DFT results

When PdPtTe4 (P2_1/c, no. 14) is calculated with DFT-PBEsol, the shortest interatomic contact is 2.704 Å.
When ordered TiGe0.5Si1.5 (C2, no. 5) is calculated with DFT-PBE, the shortest interatomic contact is 2.558 Å.
When Nb5V2 (C2/m) is calculated with DFT-PBEsol, the shortest interatomic contact is 2.614 Å.
We ran DFT-PBE on M'-yttrium tantalate and found that its shortest interatomic contact is 1.881 Å.
When ordered ZrSi0.5Ge0.5 (P2_1/m, no. 11) is calculated with DFT-PBE, the shortest interatomic contact is 2.495 Å.
When Al5InP6 (Cm) is calculated with DFT-PBEsol, the shortest interatomic contact is 2.355 Å.
When InTe (C2/m) is calculated with DFT-PBEsol, the shortest interatomic contact is 2.836 Å.
When MoSi2Ti (P2_1/m, no. 11) is calculated with DFT-PBEsol, the shortest interatomic contact is 2.488 Å.
When AlAsMn2 (P2_1, no. 4) is calculated with DFT-PBE, the shortest interatomic contact is 2.346 Å.
We ran DFT-PBE on ordered Si0.5Ge0.5O2 (P2_1, no. 4) and found that its shortest interatomic contact is 1.624 Å.
When CGeSi2 (Cm, no. 8) is calculated with DFT-PBE, the shortest interatomic contact is 1.916 Å.
We ran DFT-PBE on Ga3AlS6 (Cm) and found that its shortest interatomic contact is 2.295 Å.
We ran DFT-PBEsol on Fe6Mn (C2/m, no. 12) and found that its shortest interatomic contact is 2.407 Å.
When AlAs3GaIn (Cm, no. 8) is calculated with DFT-PBEsol, the shortest interatomic contact is 2.455 Å.
When CdP4 (cadmium tetraphosphide) (P2_1/c, no. 14) is calculated with DFT-PBEsol, the shortest interatomic contact is 2.186 Å.
When Ga2PAs (C2/m) is calculated with DFT-PBE, the shortest interatomic contact is 2.226 Å.